Simulation summary

I4 In1 K3 (I4/mmm), +2% uniaxial strain along [100] by DFT-r2SCAN (remark: without LO-TO splitting) => maximum zone-center phonon frequency (no LO-TO splitting) 112 cm^-1
Al1 Zr1 (Cmcm), on the lattice of ZrSi by PET-OMat-S (machine-learned potential) (remark: without LO-TO splitting) => maximum zone-center phonon frequency (no LO-TO splitting) 464 cm^-1
In2 S1 Sn1 (I-42d), -1.5% biaxial strain in the (001) plane by PET-OMat-S (machine-learned potential) (remark: without LO-TO splitting) => maximum zone-center phonon frequency (no LO-TO splitting) 209 cm^-1
ordered Hg0.4Zn0.6Se0.8Te0.2 (R3m), -1% biaxial strain in the (0001) plane by Stillinger-Weber (force field) (remark: without LO-TO splitting) => maximum zone-center phonon frequency (no LO-TO splitting) 321 cm^-1